[PET-OMat-S+D3(BJ) (machine-learned potential)] lithium niobate (LiNbO₃) [No. 12]: lowest q = 0 optical phonon frequency ν_opt (minus sign if imaginary) = -28.15 cm-1
[MACE-MPA-0 (machine-learned potential)] palladium nickel zinc antimonide PdNi₂ZnSb₄ [No. 10]: lowest q = 0 optical phonon frequency ν_opt (minus sign if imaginary) = 56.45 cm-1